Computed values

1. Ti3Ru3IrPt2Sn3 (Imm2, no. 44), under uniaxial strain of +2.25% in the [100] direction: DFT (r2SCAN) maximum distance from Ti to its first-shell neighbors 2.968 Å, average transverse strain -0.775 %
2. intermetallic Zr2TiCo3Cu6 (Fmmm, no. 69), (001) biaxial strain, ε = +1.6%: DFT (r2SCAN) maximum distance from Ti to its first-shell neighbors 2.726 Å, (001) out-of-plane strain -1.541 %
3. SrCaTi4O10 (P1), -3% biaxial strain in the (100) plane: hybrid DFT (HSE06) maximum distance from Ti to its first-shell neighbors 2.017 Å, (100) out-of-plane strain 2.060 %
4. Ti4CoNi3Si4 (titanium cobalt nickel silicide) (Pm, no. 6), under uniaxial strain of -3% in the [010] direction: DFT (r2SCAN) maximum distance from Ti to its first-shell neighbors 2.939 Å, average transverse strain 1.006 %